Calculated properties

Compound; Space group; Case; Functional; Result
HfAgScS4; #74; -3% uniaxial strain along [010]; PET-OMAD-S (machine-learned potential); volume 20.9 Å³ per atom
SrCd3Al2; P6/mmm; on the lattice of SrAg3Al2; hybrid DFT (HSE06); bulk modulus 82 GPa